Computed values

Bi3O2S3 [C2/m] by r2SCAN => formation energy from the elements -0.8 eV atom⁻¹
AlMoSi [I4mm] by r2SCAN => formation energy from the elements -0.3 eV atom⁻¹
CuSrAs [P6_3/mmc] by HSE06 => formation energy from the elements -0.9 eV atom⁻¹
MoNb2Hf [Fm-3m] by r2SCAN => formation energy from the elements 0.1 eV atom⁻¹